With MACE-MPA-0 (machine-learned potential), we obtain for the neutral point defect V_O (next to 2 Si) in HfSnSi2O8 (space group #65) (24-atom cell, from the pure elements) an energy of formation of 5.68 eV.
Calculations on a neutral Nb vacancy (site 3 of 3) in Nb3VN4 (space group P3m1) (32-atom cell, from the pure elements) with GGA-PBEsol yield an energy of formation of 3.38 eV.
With r2SCAN+rVV10, we obtain for a neutral S vacancy in Pd2AgS3 (space group P-3m1) (36-atom cell, from the pure elements) (remark: doubtful: it includes the strain energy of another functional's geometry) an energy of formation of 1.87 eV.
Calculations on a neutral Ni vacancy in Ca2Ni2Zn (space group Immm) (40-atom cell, from the pure elements) with r²SCAN yield an energy of formation of 0.74 eV.
With r²SCAN, we obtain for the neutral point defect Pt_Pd in Fe3PtPdNi3 (space group #99) (32-atom cell, from the pure elements) an energy of formation of -0.64 eV.
Calculations on a neutral Bi vacancy (site 1 of 2) in Bi2Se3 (space group P21/m) (40-atom cell, Se-rich) with PET-OMAD-S (machine-learned potential) yield an energy of formation of 1.22 eV.
With GGA-PBEsol, we obtain for the neutral point defect V_Fe (site 1 of 2) in Fe3Al5 (space group #123) (32-atom cell, Al-rich) an energy of formation of 0.86 eV.
With r2SCAN+SOC, we obtain for the neutral point defect C_i in ordered Hf0.25Zr0.75P (space group #221) (32-atom cell, from the pure elements) (remark: doubtful) an energy of formation of 3.25 eV.
With HSE, we obtain for a neutral Hg vacancy (site 3 of 3) in BeCdHg6Se8 (space group P-42m) (32-atom cell, from the pure elements) (remark: doubtful: it includes the strain energy of another functional's geometry) an energy of formation of 2.60 eV.
With PET-MAD-S 1.6 (machine-learned potential), we obtain for a neutral La vacancy in La3Pt2In3 (space group P-62m) (24-atom cell, from the pure elements) an energy of formation of 3.50 eV.
Calculations on a neutral Ga vacancy (site 4 of 5) in InGa5P2As4 (space group Cm) (36-atom cell, from the pure elements) with MACE-MPA-0 (machine-learned potential) yield an energy of formation of 2.71 eV.
With r2SCAN+SOC, we obtain for the neutral point defect H_i in HfTi4Se8Te2 (space group #164) (45-atom cell, from the pure elements) (remark: doubtful: it includes the strain energy of another functional's geometry) an energy of formation of 0.52 eV.
Calculations on the neutral point defect V_Sr (14-fold site) in Sr5Al6 (space group #187) (33-atom cell, Al-rich) with HSE (remark: doubtful: it includes the strain energy of another functional's geometry) yield an energy of formation of 1.10 eV.
With r²SCAN, we obtain for the neutral point defect F_i in Y3ScO6 (space group #36) (40-atom cell, from the pure elements) an energy of formation of -1.04 eV.
With optB88-vdW, we obtain for a neutral S vacancy (4-fold site) in NaCdSbS3 (space group C2/c) (24-atom cell, from the pure elements) (remark: doubtful: it includes the strain energy of another functional's geometry) an energy of formation of 2.02 eV.
With MS1, we obtain for the neutral point defect V_As (site 1 of 6) in In2BAs3 (space group #156) (48-atom cell, from the pure elements) (remark: doubtful: it includes the strain energy of another functional's geometry) an energy of formation of 1.82 eV.